Simulation summary

RuCuAl4 in No. 123
functional: DFT-PBEsol
lattice constant a: 4.102 Å
cell parameter along the c axis: 5.781 Å
density ρ: 4.653 g/cm^3
average nearest-neighbor distance: 2.506 Å
smallest interatomic separation: 2.505 Å

In3GaAl2N6 in No. 156, Zn substitutional on In (Zn_In) (site 3 of 3), 1 in every 9 substituted
functional: DFT-r2SCAN
lattice constant a: 3.304 Å
cell parameter along the c axis: 16.33 Å
⟨dNN⟩ (dopant site, 4-fold coordination): 2.018 Å
lattice volume change on a per-atom basis: -2.094 %

KMo2AgC2 in No. 187, Cu substitutional on Ag (Cu_Ag), 1 in every 4 substituted
functional: DFT-PBE
lattice constant a: 3.156 Å
cell parameter along the c axis: 10.87 Å
⟨dNN⟩ (dopant site, 12-fold coordination): 3.035 Å
lattice volume change on a per-atom basis: -1.292 %

Ir3CoCu2Al6 in No. 38
functional: DFT-PBEsol
lattice constant a: 5.889 Å
lattice parameter b: 4.182 Å
cell parameter along the c axis: 12.57 Å

Zn4SSe2Te in No. 156
functional: DFT-PBE
lattice constant a: 4.078 Å
cell parameter along the c axis: 13.39 Å
density ρ: 4.989 g/cm^3
average nearest-neighbor distance: 2.459 Å
smallest interatomic separation: 2.363 Å

BaMo6S8 in No. 148, Bi substitutional on Mo (Bi_Mo), 8.33% Bi doping
functional: DFT-r2SCAN
lattice constant a: 9.512 Å
cell parameter along the c axis: 11.99 Å
⟨dNN⟩ (dopant site, 9-fold coordination): 2.952 Å
lattice volume change on a per-atom basis: 3.974 %

Ga4Al3As7 in No. 8
functional: DFT-PBE
lattice constant a: 17.71 Å
lattice parameter b: 4.073 Å
cell parameter along the c axis: 9.963 Å

WS2, As substitutional on S (As_S) in a sheet, 1 in every 24 substituted
functional: DFT-r2SCAN
lattice constant a: 3.186 Å
vertical height h between the lowest and highest atoms: 3.360 Å
⟨dNN⟩ (dopant site, 3-fold coordination): 2.565 Å
relative change in area per atom: 0.220 %